r2SCAN gives Co diffusing by the vacancy mechanism in intermetallic ScAl (No. 221) (on the Sc sublattice, in a pair with one Sc vacancy) a Bader charge of Co (in the lowest state) of -1.98 e, a magnetic moment of Co (in the lowest state) of 1.28 μB, a relaxation volume (in the lowest state) of -21.2 Å³ and a shortest Co-Al distance (in the lowest state) of 2.55 Å.
HSE06 gives the S_O-Cu_i associate in baddeleyite-type HfO2 (charge +2, spin 1/2, on the O site with 3 Hf at a mean 2.08 Å, about C1 symmetry, nucleus: Hf with 7 O at 2.06 to 2.21 Å and 1 Cu at 2.61 Å, 2.61 Å from the atom with the most spin) (remark: hardly checked against measurements for such a metal; the isotropic part lacks core polarization) a principal ¹⁷⁷Hf hyperfine value (smallest in size) of -4.26 MHz, a principal ¹⁷⁷Hf hyperfine value (middle in size) of -4.59 MHz and a principal ¹⁷⁷Hf hyperfine value (largest in size) of -5.16 MHz.